Calculated properties

| Formula | Space group | Case | Theory | Remark | Result |
|---|---|---|---|---|---|
| orthorhombic Pb<sub>2</sub>HgSeTe<sub>2</sub> | Imm2 | - | PET-MAD-S 1.6 (machine-learned potential) | - | atomic volume 31.2 Å^3/atom |
| orthorhombic Cu<sub>2</sub>HgPbS<sub>2</sub>Se<sub>2</sub> | Fmm2 | - | v2-sregTM | - | near-Fermi-level density of states (DOS, window half-width ≈ 0.2 eV) 0.273 states/eV per atom |
| Ge7C | P-43m | - | r²SCAN | - | near-Fermi-level density of states (DOS, window half-width ≈ 0.2 eV) 0.069 states/eV per atom |
| tetragonal Cs<sub>2</sub>ZnGeSe<sub>4</sub> | P4/nbm | - | HSE | - | atomic volume 32.1 Å^3/atom |
| trigonal Cr-Al compound Cr<sub>2</sub>Al | P-3m1 | parallel spin configuration | HSE | - | total magnetic moment per atom 0.00 Bohr magnetons per atom |
| cubic Ta-Mo compound TaMo<sub>2</sub> | Fd-3m | - | r2SCAN+rVV10 | doubtful: it includes the strain energy of another functional's geometry | enthalpy of formation 0.05 eV atom⁻¹ |
| cubic Y<sub>4</sub>NO<sub>3</sub> | Pm-3m | - | SevenNet-l3i5 (machine-learned potential) | - | compression modulus 184 GPa |
| B2SbAs | Cm | +3% uniaxial strain along [100] | HSE | - | cell parameter a 13.54 Å; cell length b 3.514 Å; lattice parameter c 8.400 Å; mass per unit volume 5.665 g/cm3; mean nearest-neighbour (NN) spacing 2.128 Å; shortest As–X distance (X in the first shell) 2.036 Å |